Simulation summary

ordered W0.5Mo0.5S2 (space group C2/m), at 6 gigapascals by PBE+D3(BJ) → d_max from W to its first coordination shell 2.388 Å, volumetric strain -7.806 %
TiWO5 (space group Amm2) by DFT (PBEsol) → d_max from W to its first coordination shell 2.003 Å
ordered W0.2Mo0.8C (space group Amm2), (001) plane strained biaxially by -1.6% by DFT (PBEsol) → d_max from W to its first coordination shell 2.170 Å, strain perpendicular to the (001) plane 1.008 %
TiWNi4 (space group C2/m), -2% biaxial strain in the (010) plane by DFT (PBE) → d_max from W to its first coordination shell 2.829 Å, strain perpendicular to the (010) plane 2.941 %
WVO4 (space group P21/c), (010) plane strained biaxially by -0.8% by DFT (PBE) → d_max from W to its first coordination shell 1.981 Å, strain perpendicular to the (010) plane 0.936 %
NbWO4 (space group Cmmm) by DFT (PBE) → d_max from W to its first coordination shell 2.054 Å
TiV2W3N6 (space group Imm2) by r2SCAN meta-GGA → d_max from W to its first coordination shell 2.145 Å
TaW2MoS8 (space group Pmm2), +1.6% uniaxial strain along [100] by PBE+D3(BJ) → d_max from W to its first coordination shell 2.421 Å, mean lateral strain ε_lat -0.265 %
Hf2WTiO8 (space group Pm), (001) plane strained biaxially by -1.6% by DFT (PBEsol) → d_max from W to its first coordination shell 2.040 Å, strain perpendicular to the (001) plane 2.029 %
W2MoSi6 (space group C222), (010) plane strained biaxially by -1% by DFT (PBEsol) → d_max from W to its first coordination shell 2.646 Å, strain perpendicular to the (010) plane 0.539 %
V2W3C2N3 (space group Pm), (001) plane strained biaxially by -3% by DFT-LDA → d_max from W to its first coordination shell 2.135 Å, strain perpendicular to the (001) plane 1.825 %
ordered W0.25Mo0.75N (space group P2/m), [010] axis strained uniaxially by -0.5% by DFT (PBEsol) → d_max from W to its first coordination shell 2.155 Å, mean lateral strain ε_lat 0.128 %
ordered W0.5Mo0.5N (space group Pmc21) by DFT (PBEsol) → d_max from W to its first coordination shell 2.180 Å
ordered W0.75Mo0.25Si2 (space group Cmmm), (100) plane strained biaxially by +0.5% by r2SCAN meta-GGA → d_max from W to its first coordination shell 2.630 Å, strain perpendicular to the (100) plane -0.165 %
W2RuFe3 (space group Ama2), (010) plane strained biaxially by +0.5% by DFT (PBEsol) → d_max from W to its first coordination shell 2.934 Å, strain perpendicular to the (010) plane -0.367 %
WMoC (space group Pnc2), [100] axis strained uniaxially by +1% by r2SCAN meta-GGA → d_max from W to its first coordination shell 2.129 Å, mean lateral strain ε_lat -0.282 %
WSi3O8 (space group C2), +1% uniaxial strain along [001] by DFT (PBEsol) → d_max from W to its first coordination shell 1.875 Å, mean lateral strain ε_lat -0.163 %
ordered W0.25Mo0.75Te2 (space group Imm2), (010) plane strained biaxially by -1.6% by rVV10 → d_max from W to its first coordination shell 2.759 Å, strain perpendicular to the (010) plane 0.953 %
W2Mo2SeS7 (space group Cm), (100) plane strained biaxially by +1% by PBE+D3(BJ) → d_max from W to its first coordination shell 2.535 Å, strain perpendicular to the (100) plane -0.342 %
WRe7 (space group Pmmm), [100] axis strained uniaxially by +1.5% by DFT (PBEsol) → d_max from W to its first coordination shell 2.795 Å, mean lateral strain ε_lat -0.429 %
HfWO5 (space group Cm), (100) plane strained biaxially by +1% by DFT (PBEsol) → d_max from W to its first coordination shell 2.169 Å, strain perpendicular to the (100) plane -0.837 %
WTiSi2 (space group Pmc21), -2% uniaxial strain along [001] by DFT (PBEsol) → d_max from W to its first coordination shell 2.583 Å, mean lateral strain ε_lat 0.681 %
W2MoVS8 (space group Pmm2), (010) plane strained biaxially by -1.5% by PBE+D3(BJ) → d_max from W to its first coordination shell 2.394 Å, strain perpendicular to the (010) plane 0.485 %
ordered W0.8Mo0.2 (space group Fmmm), (100) plane strained biaxially by -1.5% by DFT (PBE) → d_max from W to its first coordination shell 2.747 Å, strain perpendicular to the (100) plane 1.314 %